Calculated properties

Cs2NaAg3F12 in R-3 by r2SCAN => distance to the next valence band 0.03 eV
Tl4SnS4 in P2_1/c, #14 by r2SCAN+rVV10 => distance to the next valence band 0.03 eV
CsS2AtO8 in C2/m, #12 by r2SCAN => distance to the next valence band 0.44 eV
CdCl2 in R-3m by r2SCAN+rVV10 => distance to the next valence band 0.00 eV